According to r²SCAN+rVV10, a free-standing Hf$_{0.5}$Zr$_{0.5}$O$_{2}$ slab (parent phase: antipolar orthorhombic Pbca, orientation: (011), cation layers: 8) (10.0 x 5.2 x 5.1 Å reference cell for hkl, interleaved Hf and Zr planes, top and bottom surfaces each with 3 H$_{2}$O adsorbed per 73 Å² cell) (remark: not checked against measurements; sensitive to the arrangement of H) has a mean bond length in cation layer 1 (counted from the face with the higher vacuum level) of 2.095 Å, a mean bond length in cation layer 2 (counted from the face with the higher vacuum level) of 2.142 Å, a mean bond length in cation layer 3 (counted from the face with the higher vacuum level) of 2.140 Å, a mean bond length in cation layer 4 (counted from the face with the higher vacuum level) of 2.141 Å, a mean bond length in cation layer 5 (counted from the face with the higher vacuum level) of 2.141 Å and a mean bond length in cation layer 6 (counted from the face with the higher vacuum level) of 2.140 Å.